H-doped Σ11 (113)[1-10] symmetric tilt grain boundary in fcc Ir, 0.86 nm² per solute atom; GGA-PBEsol (remark: the same calculation in r2SCAN missed its lab check); segregation energy from an interstitial site in bulk Ir (negative if bound) (most stable site): -0.38 eV
gas-phase dissociative ionization e⁻ + GeMeF3 → GeMeF2 + F⁺ + 2 e⁻; CCSD(T)//ωB97X-D3(BJ) (remark: not checked against measurements); thermochemical threshold energy at 0 K: 22.98 eV
[SbCl(OH)5]− in water, geometry: octahedral, multiplicity: 1; ωB97M-V/SMD//B3LYP-D4 with no outer waters; intrinsic atomic orbital charge on Sb: 2.28 e; intrinsic atomic orbital charge on the Cl ligand: -0.56 e; mean intrinsic atomic orbital charge per hydroxide ligand: -0.54 e; intrinsic atomic orbital charge on the most positive H: 0.398 e
α-Al2O3 (0001), hydroxylated to 15.3 bridging OH per nm², with 4.4 HCl adsorbed per nm², removal of one surface atom as H2O(g), A = 1.37 nm² per surface cell; rev-vdW-DF2//r2SCAN+rVV10 (remark: not checked against measurements; an upper bound); removal energy (at the easiest site found, with any ligands taken from the surface): 1.26 eV